| compound | symmetry | case | expt. | theory | remark | result |
|---|---|---|---|---|---|---|
| trigonal Sr3FeBi2O9 | P-3m1 | - | - | SevenNet-0 (machine-learned potential) | - | min. optical phonon freq. at Γ (imag. as negative) -154.0 cm^-1 |
| V3Nb3Ge2Si | P-62m | at 5 GPa | - | OFR2 | - | net magnetic moment μ 0.39 Bohr magnetons per atom |
| ZrTi2NiSi4 | Pm | -3.6% biaxial strain in the (001) plane, other dimensions held | - | DFT-LDA | - | D(E) averaged from about 0.2 eV below to about 0.2 eV above EF 0.530 states/eV per atom; elastic strain energy 51.11 meV/atom; average in-plane normal stress (+ tensile, − compressive) -16.83 GPa |
| tetragonal VRuCoIn | P4mm | - | - | mBEEF | - | formation enthalpy -0.25 eV/atom |
| tetragonal B2Al3N4P | I-4m2 | - | - | TM | - | average electron effective mass 0.40 m_e |
| CsRbNbCl4Br2 | I-4m2 | +1.5% uniaxial strain along [001] | - | r2SCAN meta-GGA | - | D(E) averaged from about 0.2 eV below to about 0.2 eV above EF 1.210 states/eV per atom; elastic strain energy 0.192 meV/atom; stress along the uniaxial loading direction (positive for tension) 0.197 GPa |
| USi3 | Pm-3m | +1.5% biaxial strain in the (001) plane | unstrained USi3 (Pm-3m): density = 8.12 g/cm³ (X-ray) | r2SCAN meta-GGA | - | density 8.151 g/cc; ⟨dNN⟩ 2.842 Å; shortest U–neighbor distance in the first coordination shell 2.842 Å; maximum distance from U to its first-shell neighbors 2.876 Å; ε⊥ (normal to the (001) plane) -0.939 % |
| tetragonal Cd4SSe2Te | P4/mmm | - | - | MACE-MPA-0 (machine-learned potential) | - | elastic stiffness constant C44 21.61 GPa; Poisson's ratio (Voigt–Reuss–Hill average) 0.295; longitudinal wave velocity of the polycrystalline aggregate 3.456 km s⁻¹; polycrystalline transverse sound velocity 1.863 km s⁻¹; Debye temperature ΘD from the average sound velocity 213.1 K |
| MgSc4Ir2 | R-3m | - | - | DFT (PBEsol) | - | D(E) averaged from about 0.2 eV below to about 0.2 eV above EF 0.857 states/eV per atom; VRH shear modulus G 25.01 GPa; E_Hill 69.71 GPa; elastic stiffness constant C11 135.7 GPa; elastic stiffness constant C12 95.80 GPa; elastic stiffness constant C13 93.67 GPa |
| monoclinic Ca4SnGeSe6 | C2/m | - | - | DFT-LDA | doubtful: it includes the strain energy of another functional's geometry | formation enthalpy -1.46 eV/atom |
| tetragonal K3Na2AuO2Te | P-4m2 | (001) biaxial strain, ε∥ = +2%, ε⊥ = 0 | - | HSE06 hybrid DFT | - | average electron effective mass 1.01 m_e |
| RhCo3Ni2Ga6 | I4/mmm | on the lattice of RhCo3Ni2Al6 | - | r2SCAN meta-GGA | doubtful | largest on-site spin moment 1.115 μ_B |